Simulation summary

With r2SCAN+rVV10, we obtain for P6/mmm ScB2(10-11) on P3121 GeO2(10-11) (remark: this method failed a lab check: work of separation) a W_sep of 2.73 J m-2.
Calculations on Co2FeAl(110) (Fm-3m) on top of CrSb(10-10) (P63/mmc) with r2SCAN+rVV10 yield a W_sep of 2.82 J m-2, a minimum interfacial distance of 2.45 Å and a work function of Co2FeAl minus that of CrSb of -0.204 eV.